{"formula": "GaN", "case": "As replacing N neighboring Mn replacing Ga, charge +1, spin 3/2, about Cs symmetry, nucleus: Ga with 4 N at 1.94 to 1.98 Å, 3.29 Å from the atom with the most spin, mean of 2 alike", "xc": "DD-PBE0 on HSE06 geometries", "remark": "the isotropic part lacks core polarization", "gallium-69 contact hyperfine constant [MHz]": 29.7, "Ga-69 dipolar hyperfine constant A_dip (A∥ = A_iso + 2A_dip) [MHz]": 1.73}
{"formula": "Ge (Fd-3m) with O on 0.781% of the Ge sites (3.4×10²⁰ cm⁻³)", "case": "periodic array of neutral dopants, at the undoped r2SCAN lattice, site symmetry mm2, no spin-orbit coupling, conduction band edge taken at L", "xc": "DFT-r2SCAN", "remark": "not checked against measurements; another form is close in energy, and other methods may prefer it; its carriers are neither clearly free nor bound; the valence band edge is ill-defined", "energy of the lowest VBM-derived level in the doped crystal relative to the undoped VBM [eV]": -0.166, "spectral weight carried by the lowest component of the split valence band maximum [%]": 18, "E_v(doped) − E_v(undoped) for the second-lowest sublevel of the split edge [eV]": -0.073, "weight of the second-lowest split VBM level in the spectral function [%]": 31, "doping-induced shift of the third-lowest split valence band edge level [eV]": -0.023, "SW of the third-lowest valence-band-edge sublevel [%]": 29}
{"formula": "SiH₂Cl₂(a) → SiH₂Cl(a) + Cl(a) on Si-terminated NbSi₂(101̄2) predosed to a coverage of 6.5 Br atoms/nm²", "case": "1.53 nm² surface supercell", "xc": "rev-vdW-DF2", "remark": "this method missed its lab check on clean surfaces' barriers; the surface itself rearranges; the layer rearranges into a higher form than its reference, and a lower one may exist; only an estimate, as no saddle converged", "reverse barrier referenced to the products adsorbed separately [eV]": 0.77, "transition-state energy referenced to the vapor-phase reactant [eV]": 0.81}
{"formula": "Si–N bond scission by NH₄⁺/HF₂⁻ in water for the Si(NHSiH₃)(NH₂)₂-NH₂ cluster model of silicon nitride", "case": "associative mechanism, 3 additional explicit waters, preformed etchant complex at 1 mol/L", "xc": "r²SCAN-D4/SMD//B3LYP-D4", "remark": "this method missed its lab check; the change with temperature is unreliable; ωB97M-V's Si-N barriers are far below those from measured etch rates", "log10(k_Eyring/s⁻¹) per bond at 80 °C with 1 mol/L pre-associated etchant": 8.5}
{"formula": "clean rutile TiO₂(110) surface", "case": "O atom (in C5H7O2; bonded to C, and to Ti of the surface; one of 2 alike) of reacted acetylacetone (enol) (split into C5H7O2 (on Ti) and H (on O)), surface coverage 0.87 nm⁻²", "xc": "HSE06 ΔSCF on r²SCAN+rVV10 geometries", "remark": "other products may be lower", "O 1s BE (vs. E_vac of the adsorbate-free surface, one-point calibration to experiment) [eV]": 537.46, "O 1s CLS relative to the substrate component [eV]": 1.32}
{"formula": "•N≡Si2Ga dangling bond with an added H, near the interface of Si₃N₄ on polar-face GaN", "case": "a-Si₃N₄/GaN(0001) Ga-face, interface 1, 1.4 Å into the a-Si₃N₄", "xc": "DFT-HSE06", "remark": "one site in one model; a lower structure may be missing; not checked against measurements", "E_bind(H) (isolated-atom reference, exothermic positive, E_F at midgap of GaN) [eV]": 3.80, "E_bind(H) (isolated-atom reference, exothermic positive, E_F = E_CBM of GaN) [eV]": 2.20}
{"formula": "reaction AlH(CH3)2* → Al(CH3)2* + H* on Al-terminated RuAl(100) precovered with 1.9 chd per nm²", "case": "1.61 nm² cell, chd: 1,3-cyclohexadiene", "xc": "r²SCAN+rVV10//rev-vdW-DF2", "remark": "the same calculation in rev-vdW-DF2 missed its lab check on clean surfaces' barriers; the program warned about an electronic state", "intrinsic activation energy of the surface step, from the adsorbed reactant [eV]": 1.26, "reverse barrier referenced to the products adsorbed separately [eV]": 0.77, "transition-state energy referenced to the vapor-phase reactant [eV]": -1.07}
{"formula": "otherwise H-covered Si(110)", "case": "gain peak (mostly the Si-H stretch of SiH bonded to three Si) in the infrared difference spectrum (after less before, reacting groups only, field normal to the surface, 20 cm-1 line width) of the step SnH4(g) → SnH3* + H* (at two bonded surface atoms (bare Si and bare Si)), 1.3 nm² cell", "xc": "r²SCAN+rVV10", "remark": "not checked against measurements; the product may have lower forms", "IR intensity gain per cell, expressed as a single line of equal peak height [km/mol]": 8.6}
{"formula": "MeOH adsorbed on bare diamond(100), with symmetric dimers (2×1)", "case": "coverage 0.99 per nm², intact", "xc": "rev-vdW-DF2//r²SCAN+rVV10", "remark": "the same calculation in r2SCAN+rVV10 missed its lab check; at best metastable, as a reacted form is lower in r2SCAN+rVV10", "adsorption energy, negative when adsorption is favourable [eV]": -0.35}
{"formula": "Ge–Si oxidation by HO₂⁻(aq) in SiGe modeled as the Ge(OH)₂F-SiH₃ cluster", "case": "1 M etchant, +3 explicit H2O, multi-step oxidation", "xc": "ωB97M-V/C-PCM//B3LYP-D4", "remark": "this method missed its lab check; another path, with a much lower barrier, may be taken instead; ωB97M-V's barriers for Ge and SiGe are far above those from measured etch rates", "Gibbs energy of activation at 25 °C taken as the largest increase from the reactants or any preceding minimum [kJ mol⁻¹]": 36.7, "log10 of the pseudo-first-order Eyring rate constant per bond in s⁻¹ at 25 °C and 1 mol/L etchant": 6.4}
{"formula": "a-InZnO (In:Zn = 5:1)", "case": "Zn atom (bonded to 4 O; to 5 O without the defect; 2.81 Å from the defect) at an O vacancy holding two H (charge +2; as one H on metal and a hydroxyl; the missing O was bonded to 3 In; nearest metals In at 2.0 Å, In at 2.3 Å, In at 2.7 Å, Zn at 2.8 Å and In at 3.5 Å)", "xc": "HSE06 on r²SCAN geometries", "remark": "such values missed their lab check; a learned potential made the glass", "zinc-67 quadrupolar coupling C_Q [MHz]": 17.5}
{"formula": "GaP", "case": "N replacing P neighboring O replacing P, charge 0, Cs symmetry, local vibrational mode: the 4th highest of 5", "xc": "DFT-r2SCAN", "harmonic wavenumber [cm^-1]": 440, "¹⁸O-labelled mode wavenumber in the harmonic approximation (label replacing the ¹⁶O of the defect) [cm^-1]": 419}
{"formula": "monoclinic ZrO₂", "sg": "P2₁/c, No. 14", "case": "Al replacing Zr neighboring Si replacing Zr, charge 0, spin 1/2, about C1 symmetry, nucleus: Zr with 7 O at 2.07 to 2.22 Å, 2.22 Å from the atom with the most spin", "xc": "PBEsol on HSE06 geometries", "remark": "a lower, rearranged state exists; the isotropic part is numerically unsure by about 3 MHz; the isotropic part lacks core polarization", "⁹¹Zr isotropic hyperfine coupling constant [MHz]": 8.59}
{"formula": "Si-O bond cleavage in Si(C(CH₃)₃)(OH)₂-OSiH₃ by H₃PO₄ in aqueous solution (low-k film or silane monolayer cluster model)", "case": "explicit solvation by 3 further H2O, 1 mol dm⁻³ etchant, by an associative mechanism", "xc": "LC-ωPBE-D3(BJ)/SMD//B3LYP-D4", "remark": "this method missed its lab check", "Gibbs energy of activation at 25 °C taken as the largest increase from the reactants or any preceding minimum [kJ mol⁻¹]": 98.6, "log10 of the pseudo-first-order Eyring rate constant per bond in s⁻¹ at 25 °C and 1 mol/L etchant": -4.5}
{"formula": "a Si vacancy near the interface of SiO2 on the polar faces of 4H-SiC (model 4)", "case": "1.3 Å into the 4H-SiC from interface 2, the C face, (000-1), of 4H-SiC against SiO2, at a site bonded to 4 C, Fermi level at the VBM of 4H-SiC, against Si", "xc": "DFT-HSE06", "remark": "one site in one model; the defect moves or rebonds away from this site; not checked against measurements", "ΔH_f (q = -1) [eV]": 6.41, "ΔH_f (q = -2) [eV]": 9.92}
{"formula": "monoclinic Ga₂O₃", "case": "Fe replacing Ga neighboring a Li interstitial defect, q = +1, S = 5/2, 6-fold coordinated Ga site with a mean O–Ga distance of 2.00 Å, approximate C1 symmetry", "xc": "DFT-HSE06", "total net spin on iron atoms [electrons]": 4.32, "total net spin on gallium atoms [electrons]": 0.03, "total net spin on lithium atoms [electrons]": 0.01, "total net spin on oxygen atoms [electrons]": 0.64}
{"formula": "fluorine migration along a Σ5 [001](310) symmetric tilt grain boundary of bcc-W", "xc": "RPBE", "remark": "the same calculation in r2SCAN missed its lab check", "activation energy for migration of interstitial F along [001] [eV]": 0.56, "activation energy for migration of interstitial F along [13̄0] [eV]": 1.32}
{"formula": "Ta(CH₃O)₂(NH₂)* → Ta(CH₃O)₂(NH)* + H* on the N-terminated ε-TaN(101̄1) surface", "xc": "RPBE//rev-vdW-DF2", "remark": "the barrier may be too low, as DFT didn't follow the whole path", "intrinsic activation energy of the surface step, from the adsorbed reactant [eV]": 0.70}
{"formula": "WF6 adsorbed on α-cristobalite SiO2(101) with 4.9 NH2 per nm²", "case": "coverage 0.61 per nm², intact", "xc": "r²SCAN+rVV10", "remark": "the surface is metastable, as it has a lower form", "deformation energy of the surface [eV]": 0.41, "adsorbate deformation energy [eV]": 1.23, "adsorbate-surface interaction energy relative to the deformed fragments [eV]": -2.58, "dispersion component of the adsorption energy from the nonlocal correlation functional [eV]": -0.32}
{"formula": "SrZrO₃ (perovskite, 8 f.u.) with 1 Mg-for-Zr and 1 W-for-Zr substitutions", "case": "most stable configuration found, fully relaxed, P1̄ symmetry, pseudocubic a ≤ b ≤ c", "xc": "DFT-PBEsol", "remark": "the same calculation in r2SCAN+rVV10 missed its lab check; its force constants are noisier than usual", "polar soft-mode frequency ω_SM along a [cm^-1]": 84, "soft-mode frequency ω_s in the b direction [cm^-1]": 76, "ω_soft (E ∥ c) [cm^-1]": 132, "soft-mode dielectric strength normalised to the sum over all polar phonons (E ∥ a)": 0.17, "soft-mode dielectric strength normalised to the sum over all polar phonons (E ∥ b)": 0.15, "Δε_soft/ε_ion along c": 0.16}
{"formula": "surface-fluorinated rutile-type SnO₂(110) with an areal F density of 9.3 nm⁻²", "case": "ligand transfer F* + Sn(acac)2 → acac* + SnF(acac), which hands acac to a top Sn atom (originally bonded to 5 O and 1 F), surface unit cell of 1.29 nm²", "xc": "r²SCAN+rVV10", "remark": "sensitive to the slab's thickness", "difference in zero-point vibrational energy between the separated products and the separated reactants [eV]": 0.00}
{"formula": "a-InGaO (In:Ga = 1:1)", "case": "Ga atom (bonded to 5 O; 3.28 Å from the defect) at interstitial H (charge -1; as H on metal; nearest metals Ga at 1.7 Å, Ga at 2.0 Å, In at 3.1 Å, In at 3.1 Å and In at 3.3 Å)", "xc": "HSE06 on r²SCAN geometries", "remark": "such values missed their lab check; a learned potential made the glass; usually not the lowest form at this charge", "⁷¹Ga C_Q [MHz]": 11.2}
{"formula": "Mo(211) + 4.1 N/nm² (adsorbed on the bare surface)", "case": "surface unit cell of 0.97 nm²", "xc": "RPBE//r²SCAN+rVV10", "remark": "a rebuilt layer, which a real surface needn't reach; r2SCAN+rVV10 missed its lab check on level shifts; r2SCAN+rVV10's magnetism here may be an artefact", "electronic work function [eV]": 4.15, "shift in work function (ΔΦ) caused by the surface modification [eV]": 0.22}
{"formula": "aqueous-phase HF₂⁻ attack cleaving the Hf–N linkage of the HfF₃-NHHf(OH)₃ cluster representing an oxidized hafnium nitride surface", "case": "3 added explicit waters, c(etchant) = 1 mol/L, via initial addition of the new group to the metal", "xc": "r²SCAN-D4/SMD//B3LYP-D4", "remark": "this method missed its lab check; the change with temperature is unreliable; the metal has fewer neighbors than in many solids, so may react far more easily than its film; the metal may hold too few waters; ωB97M-V's barriers on metals are below measured ones; forms with a further bridge, which can be much lower, were left out", "log10 of the pseudo-first-order Eyring rate constant per bond in s⁻¹ at 80 °C and 1 mol/L etchant": 3.5}